Simulation summary

Crystal	Case	Method	Mean in-plane Young's modulus of the sheet [N/m]
SnS2	sheet	PET-MAD-S 1.6+D3(BJ) (machine-learned potential)	69.33